DFT results

crystal; case; theory; remark; thermodynamic threshold energy at 0 K [eV]
the gas-phase dissociative electron attachment e⁻ + Cu(O2CH) → Cu + O2CH⁻; -; r2SCAN-D4//ωB97X-D3(BJ); not checked against measurements; 0.11
gas-phase dissociative electron attachment e⁻ + InMe2(NiPr2) → InMe(NiPr2) + CH3⁻; -; B2GP-PLYP-D3(BJ)//ωB97X-D3(BJ); not checked against measurements; 2.70
dissociative attachment (e + SnCl → Sn + Cl⁻, gas phase); -; CCSD(T)//ωB97X-D3(BJ); "not checked against measurements; an atom's spin-orbit lowering may be too small"; 0.28
the gas-phase ion-pair formation e⁻ + GeCl4(PMe3) → GeCl4⁻ + PMe3⁺ + e⁻; -; ωB97M-V//ωB97X-D3(BJ); not checked against measurements; 6.22
gas-phase dissociative ionization e⁻ + WMe → W + CH3⁺ + 2 e⁻; -; ωB97M-V//ωB97X-D3(BJ); "not checked against measurements; a ground state's spin is unsure"; 12.44
gas-phase ion-pair process e⁻ + Ta(SH)4 → Ta(SH)3⁺ + SH⁻ + e⁻; -; CCSD(T)//ωB97X-D3(BJ); not checked against measurements; 8.47
electron-induced breakup of a free HOCH2CH2OH molecule into structurally rearranged HOCH2CH2O⁺, a neutral hydrogen atom and 2 outgoing electrons; parent molecule: ethylene glycol; CCSD(T)//ωB97X-D3(BJ); -; 10.98
gas-phase ion-pair process e⁻ + Hf(SH)2 → Hf(SH)⁺ + SH⁻ + e⁻; -; r2SCAN-D4//ωB97X-D3(BJ); not checked against measurements; 8.50
gas-phase ion-pair formation e⁻ + GaPhCl2 → GaPhCl⁺ + Cl⁻ + e⁻; -; ωB97M-V//ωB97X-D3(BJ); not checked against measurements; 7.61
gas-phase dissociative ionization e⁻ + Cp → C5H4⁺ (SMILES [C]1C=CC=C1) + H + 2 e⁻; parent molecule: cyclopentadienyl radical; ωB97M-V//ωB97X-D3(BJ); not checked against measurements; 13.41
ion-pair production in the gas phase (e + C2H2 → H⁺ + C2H⁻ + e); parent molecule: acetylene; PBE0-D3(BJ)//ωB97X-D3(BJ); not checked against measurements; 16.34
gas-phase ion-pair formation e⁻ + Zr(NMe2) → Zr⁺ + NMe2⁻ + e⁻; -; PBE0-D3(BJ)//ωB97X-D3(BJ); "not checked against measurements; a ground state's spin is unsure; an atom's spin-orbit lowering may be too small"; 9.43
the gas-phase dissociative electron attachment e⁻ + ZnCl(hfac) → ZnCl + hfac⁻; hfac: hexafluoroacetylacetonato; r2SCAN-D4//ωB97X-D3(BJ); not checked against measurements; 0.18
dissociative attachment of a free electron to WBr5 (gas phase, products WBr4⁻ and Br); -; CCSD(T)//ωB97X-D3(BJ); "not checked against measurements; a large triples correction"; -0.40
the gas-phase dissociative ionization e⁻ + MoSF3 → MoF3 + S⁺ + 2 e⁻; -; B2GP-PLYP-D3(BJ)//ωB97X-D3(BJ); not checked against measurements; 14.29
gas-phase ion-pair formation e⁻ + Si(nPr)Cl2 → Si(nPr)Cl⁺ + Cl⁻ + e⁻; -; CCSD(T)//ωB97X-D3(BJ); not checked against measurements; 8.09
dissociative electron attachment to gas-phase TaCl4(O2CH) forming O2CH⁻ and TaCl4; -; r2SCAN-D4//ωB97X-D3(BJ); not checked against measurements; 0.88
gas-phase dissociative ionization e⁻ + Si(NMe2)2 → Si(NMe2)⁺ + NMe2 + 2 e⁻; -; ωB97M-V//ωB97X-D3(BJ); not checked against measurements; 9.83
gas-phase ion-pair formation e⁻ + SnF4(NHMe2) → SnF3(NHMe2)⁺ + F⁻ + e⁻; -; B2GP-PLYP-D3(BJ)//ωB97X-D3(BJ); not checked against measurements; 8.75
gas-phase ion-pair formation e⁻ + TaF4(OSiMe3) → TaF3(OSiMe3)⁺ + F⁻ + e⁻; -; B2GP-PLYP-D3(BJ)//ωB97X-D3(BJ); not checked against measurements; 9.03
dissociative electron attachment to gas-phase CoF2(NH2) forming NH2⁻ and CoF2; -; CCSD(T)//ωB97X-D3(BJ); not checked against measurements; 1.00
gas-phase ion-pair formation e⁻ + MoCp2Me → MoCpMe⁺ + Cp⁻ + e⁻; -; r2SCAN-D4//ωB97X-D3(BJ); not checked against measurements; 8.35
the gas-phase dissociative ionization e⁻ + BHCl2 → BCl2 + H⁺ + 2 e⁻; -; r2SCAN-D4//ωB97X-D3(BJ); not checked against measurements; 17.82
polar dissociation of an isolated IrHF2 molecule to IrF2⁺ and H⁻ by electron impact; -; CCSD(T)//ωB97X-D3(BJ); not checked against measurements; 12.63